We ran MACE-MPA-0 (machine-learned potential) on Ge4TeS3 [R3m] (remark: doubtful: the cell and its end members may not have kept one structure) and found that its alloy formation enthalpy from the R3m parent compounds GeTe and GeS is 29.33 meV per atom.